Simulation summary

| Compound | Theory | Remark | Result |
|---|---|---|---|
| fluorite-type NiSi<sub>2</sub>(110) deposited on monoclinic InGa<sub>3</sub>N<sub>4</sub>(010) [wurtzite (11-20)] | r²SCAN+rVV10 with HSE06 band edges | this method failed a lab check: a barrier's change between two metals on one substrate | φ<sub>Bn</sub> -0.0867 eV; φ<sub>Bp</sub> 2.27 eV |
| SnS monolayer supported on TiC(100) | r²SCAN+rVV10 with HSE06 band edges | this method failed a lab check: a barrier's change between two contacts, against spectra | φ<sub>Bn</sub> 1.41 eV; φ<sub>Bp</sub> 0.733 eV |
| Fm-3m Cu(111) on Pnma Ca2SiO4(110) | r²SCAN+rVV10 with HSE06 band edges | this method failed a lab check: a barrier's change between two metals on one substrate | φ<sub>Bn</sub> 4.99 eV; φ<sub>Bp</sub> 0.939 eV |
| fcc Au(111) deposited on hexagonal SrAs(10-10) | r²SCAN+rVV10 with HSE06 band edges | this method failed a lab check: a barrier's change between two metals on one substrate | φ<sub>Bn</sub> 0.0461 eV; φ<sub>Bp</sub> 0.525 eV |
| Re(0001) coating on TiO<sub>2</sub>(001) (anatase structure) | r²SCAN+rVV10 with HSE06 band edges | - | φ<sub>Bn</sub> 0.226 eV |
| TiSi<sub>2</sub>(010) [Cmcm] deposited on orthorhombic GeS(001) | r²SCAN+rVV10 with HSE06 band edges | this method failed a lab check: a barrier's change between two metals on one substrate | φ<sub>Bn</sub> 0.787 eV; φ<sub>Bp</sub> 0.901 eV |
| fcc Cu(111) deposited on β-Ag<sub>2</sub>MoO<sub>4</sub>(110) | r²SCAN+rVV10 with HSE06 band edges | this method failed a lab check: a barrier's change between two metals on one substrate | φ<sub>Bn</sub> 1.63 eV; φ<sub>Bp</sub> 1.86 eV |
| TiGe<sub>2</sub>–Si(111) interface | r²SCAN with HSE06 band edges | - | φ<sub>Bn</sub> 0.333 eV; φ<sub>Bp</sub> 0.786 eV |